Calculations on the (001) surface of Ag4MnSb2S6 [P21/c] (ending in S over Sb, from the bulk band edges) with HSE06 yield an ionisation energy of 6.2 eV.
With r2SCAN+rVV10, we obtain for the C16H15CdClN2O2S (010) surface [P-1, No. 2] (terminated by H over H (out of CH), C (out of CH), H, 3 H, H and 3 C, from the bulk band edges) an ionisation energy of 5.0 eV.
Calculations on the ordered In0.75Al0.25As (210) surface [P-43m, No. 215] (terminated by As over 2 In, from the bulk band edges) with HSE06 yield an ionisation energy of 4.9 eV.
With HSE06, we obtain for the Ag2ScGaSe4 (110) surface [I-4, No. 82] (terminated by Se over AgSc, from the bulk band edges) an ionisation energy of 7.3 eV.
With HSE06, we obtain for the Ca3ZnO4 (112) surface [P4/mmm, No. 123] (terminated by CaO over CaZnO2, from the bulk band edges) an ionisation energy of 4.7 eV.
With r2SCAN+rVV10, we obtain for the C8H8Cu2N8 (010) surface [P21/c, No. 14] (terminated by H over H, from the bulk band edges) an ionisation energy of 3.5 eV.
Calculations on the (001) surface of In2SiF6 [Fmmm] (ending in In over 2 F, from the bulk band edges) with HSE06 yield an ionisation energy of 5.5 eV.
Calculations on the ZnSO4 (111) surface [Cmcm, No. 63] (terminated by half a plane of Zn over O, from the bulk band edges) with HSE06 yield an ionisation energy of 9.2 eV.
With HSE06, we obtain for the (11-20) surface of Er(OH)3 [P63/m] (ending in 2 H over O and O, from the bulk band edges) (remark: 4f levels left out) an ionisation energy of 6.5 eV.
Calculations on the (110) surface of Sr3Fe2WO9 [C2/m] (ending in half a plane of Fe over O (out of SrO3), half a plane of Fe, SrO2 (out of SrO3), half a plane of Fe and SrO, from the bulk band edges) with HSE06 yield an ionisation energy of 4.9 eV.
With HSE06, we obtain for the CaFe2(P2O7)2 (01-1) surface [P-1, No. 2] (terminated by O over O and O, from the bulk band edges) an ionisation energy of 8.6 eV.
Calculations on the Cs2PtCl4 (100) surface [P4/mmm, No. 123] (terminated by half a plane of Cs over 2 Cl, from the bulk band edges) with HSE06 yield an ionisation energy of 5.1 eV.
With r2SCAN, we obtain for the (101) surface of Pr3OsO7 [Cmcm] (ending in O over O and O, from the bulk band edges) (remark: 4f levels left out) an ionisation energy of 5.2 eV.
With r2SCAN, we obtain for the CaS3O10 (010) surface [P21/c, No. 14] (terminated by O (out of SO) over O, O, S (out of SO) and SO, from the bulk band edges) an ionisation energy of 9.1 eV.
Calculations on the Ba2YWO6 (010) surface [C2/m, No. 12] (terminated by YWO4 over O, from the bulk band edges) with r2SCAN+U yield an ionisation energy of 3.3 eV.
Calculations on the LaY3Se6 (001) surface [P21/m, No. 11] (terminated by half a plane of Y over Se, from the bulk band edges) with r2SCAN+rVV10 yield an ionisation energy of 4.8 eV.
Calculations on the Na6CoSe4 (11-20) surface [P63mc, No. 186] (terminated by Na (out of NaSe) over Se (out of NaSe) and Na, from the bulk band edges) with HSE06 yield an ionisation energy of 4.2 eV.
Calculations on the SrNiO3 (21-30) surface [P63mc, No. 186] (terminated by O over O, Sr and O, from the bulk band edges) with HSE06 yield an ionisation energy of 6.9 eV.
With r2SCAN, we obtain for the (001) surface of Rb4B9S9 [P-1] (ending in Rb over S, from the bulk band edges) an ionisation energy of 4.8 eV.
With r2SCAN, we obtain for the (10-10) surface of NaSm3SiS7 [P63] (ending in S over S and Sm, from the bulk band edges) (remark: 4f levels left out) an ionisation energy of 6.1 eV.
As measured, CuInS2 (I-42d) has an ionisation energy of 5.05 eV. With r2SCAN, we obtain for the (100) surface of CuInS2 [Pna21] (ending in CuInS over S, from the bulk band edges) an ionisation energy of 5.2 eV.
With HSE06, we obtain for the C13H11CdCl2NO5 (001) surface [P21, No. 4] (terminated by Cl over Cl and Cd, from the bulk band edges) an ionisation energy of 8.3 eV.
With r2SCAN, we obtain for the Al2(SeO4)3 (0001) surface [R-3, No. 148] (terminated by Al over 3 O and 3 O, from the bulk band edges) an ionisation energy of 9.5 eV.
With r2SCAN, we obtain for the (101) surface of Na2H4Te2O7 [P-1] (ending in TeO over O, from the bulk band edges) an ionisation energy of 6.3 eV.
With r2SCAN, we obtain for the YbF3 (001) surface [Pnma, No. 62] (terminated by 2 F over F, from the bulk band edges) an ionisation energy of 7.7 eV.
Calculations on the Y2CdS4 thiospinel (100) surface (terminated by half a plane of Cd over Y2S4, from the bulk band edges) with HSE06 yield an ionisation energy of 6.2 eV.
Calculations on the Bi4SnS7 (0001) surface [P-3m1, No. 164] (terminated by S over Bi, S and Sn, from the bulk band edges) with r2SCAN+rVV10 yield an ionisation energy of 6.1 eV.
Calculations on the Ag2CdZn3Ga2S8 (001) surface [P1, No. 1] (terminated by AgGaS2 over S, from the bulk band edges) with HSE06 yield an ionisation energy of 6.6 eV.
With HSE06, we obtain for the Zn2ScSbO6 (11-20) surface [R3, No. 146] (terminated by O over O and O, from the bulk band edges) an ionisation energy of 8.3 eV.
Calculations on the ordered SrSe0.25S0.75 (101) surface [C2/m, No. 12] (terminated by Sr4SeS3 over Sr4SeS3, from the bulk band edges) with r2SCAN+rVV10 yield an ionisation energy of 4.8 eV.
With r2SCAN+rVV10, we obtain for the Cs2PdI2Br4 (101) surface [I4/mmm, No. 139] (terminated by I over I, from the bulk band edges) an ionisation energy of 6.1 eV.
Calculations on the (101) surface of Al2SeO6 [Pnnm] (ending in O over AlO, from the bulk band edges) with r2SCAN yield an ionisation energy of 8.0 eV.